Computed values

crystal, space group, system, theory, remark, result
Ge2Si, Cm, "neutral germanium vacancy defect (Vac_Ge) (site 1 of 8), 72-atom cell, Ge-rich growth conditions", PBEsol, doubtful: a label or description may not fit the structure that was computed, formation energy 2.46 eV
(1 0 1)-oriented RhCu surface, I41/amd, slab thickness = 9.9 Å, rVV10, -, work function 5.13 eV
Ti3Mo3Ge2Si, P31m, "neutral germanium vacancy defect (Vac_Ge), cell size N_atoms = 27", r2SCAN, doubtful: the result may have an error that comes from the set-up or the analysis, mean outward shift of the defect site's first shell of neighbours 0.016 Å
Hf2AlN, R-3m, -, r2SCAN, -, lattice constant a 3.177 Å; lattice constant c 21.55 Å; density 10.53 g/cm³; mean distance to the nearest neighbour 2.415 Å; shortest distance between two atoms 2.236 Å
(1 0 0)-oriented BaMg2PtAu surface, I4mm, slab thickness = 8.7 Å, r2SCAN+D3(BJ), -, work function 3.20 eV
In6Al2PtO8, Fm-3m, -, r2SCAN, doubtful, hole mass (harmonic mean over directions) 1.710 m_e
CuBO2, I-42d, "(110) surface, 12.2 Å film", PBEsol, -, surface energy 0.52 J/m2
CsRbCa2Bi2, P4mm, -, HSE06, -, theoretical widest gap near the Fermi level 1.548 eV; theoretical gap between filled and empty levels 1.548 eV
YAl6, P4/nbm, "neutral O interstitial, 28-atom cell", r2SCAN, -, density of states within about 0.4 eV of the Fermi level 0.258 states/eV per atom
Ba2TlPCl2, P-6m2, "neutral thallium-on-barium antisite (Tl_Ba), cell size N_atoms = 24", HSE06@PBE, -, theoretical widest gap near the Fermi level 0.517 eV; theoretical gap between filled and empty levels 0.517 eV; net spin moment of the cell 1 μB; largest spin moment on one atom 0.059 μB
InGa3Al2N6, Pmm2, "oxygen substitutional on nitrogen (O_N) (site 4 of 4), dopant: O, 16.7%", HSE06, -, theoretical widest gap near the Fermi level 1.377 eV; theoretical gap between filled and empty levels 0.000 eV
magnesium zirconate (MgZrO3), R-3, "(11-20) slab, slab thickness = 10.7 Å", HISS, -, electron affinity 2.20 eV
Ti4MoSi3, Cmmm, "neutral oxygen interstitial (O_i), supercell size: 32 atoms, reference: pure elements", HSE06, doubtful: it includes the strain energy of another functional's geometry, formation energy -3.39 eV
HgZnSe2, P1, "neutral zinc vacancy defect (Vac_Zn) (site 1 of 2), cell size N_atoms = 32", HSE06, "doubtful: the run may have ended in a false, metastable or unconverged electronic or spin state", theoretical widest gap near the Fermi level 0.975 eV; theoretical gap between filled and empty levels 0.000 eV
LaPd4Al, Cmmm, "neutral lanthanum vacancy defect (Vac_La), supercell size: 36 atoms, reference: pure elements", HSE06, doubtful: it includes the strain energy of another functional's geometry, formation energy 4.83 eV
(1 1 0)-oriented AuAg3 surface, Cmcm, slab thickness = 9.9 Å, r2SCAN, -, surface energy 1.17 J/m2
Ir5RhAl6, Cmmm, "neutral rhodium-on-iridium antisite (Rh_Ir) (site 2 of 3), supercell size: 36 atoms, reference: pure elements", PBEsol, -, formation energy -0.34 eV
(0 0 1)-oriented MoRh2 surface, Pnma, slab thickness = 4.1 Å, r2SCAN, -, mean distance to the nearest neighbour 2.506 Å; distance between the film's outermost nuclei 2.790 Å; shortest distance between two atoms 2.476 Å
MoPt2S5Te, Cm, -, r2SCAN+rVV10, -, mean distance from S to its 3 nearest neighbours 2.422 Å
NbPo2H, R3m, "two-dimensional structure, 3 layers thick", rVV10, -, ionization potential 4.44 eV
(11-20)-oriented TlCdAsBr6 surface, P312, slab thickness = 6.9 Å, HISS+SOC, -, theoretical band gap 4.06 eV
Sc6Au5Ag, -, "film with its surfaces parallel to the (010) planes, ~7 Å slab cut parallel to the {110} planes of the cubic parent structure", PBEsol, -, lattice constant a 4.745 Å; lattice constant b 6.698 Å; mean distance to the nearest neighbour 2.824 Å; height between the outermost atoms 4.815 Å
(1 1 0)-oriented Sc3Ru2Co surface, P4/mmm, slab thickness = 8.9 Å, r2SCAN+rVV10, -, work function 4.13 eV
(11-20)-oriented BaPtAl2 surface, R3m, slab thickness = 4.4 Å, PBEsol, -, surface energy 0.99 J/m2